DFT results

| formula | symmetry | system | functional | remark | result |
|---|---|---|---|---|---|
| FeSbSe | P21/c | (010) surface, 6.0 Å film | WC | - | ionization potential 4.6 eV |
| L12 Ni3Ge | Pm-3m | In substituting for Ge, 1 in 8 | DFT (LDA) | doubtful: it includes the strain energy of another functional's geometry | energy of substitution 1.0 eV |
| Y2SbTe | R-3m | neutral Te-on-Sb antisite, 28-atom cell, from the pure elements | DFT (LDA) | doubtful: it includes the strain energy of another functional's geometry | E_form -0.3 eV |
| GeSi5C5Sn | P3 | B_C (site 2 of 3), 1/30 substitution | DFT-r2SCAN | doubtful: the moment doesn't fit the electron count, so bands are partly filled on this k-mesh | calculated maximum gap around the Fermi energy 1.626 eV; calculated HOMO-LUMO gap 0.000 eV |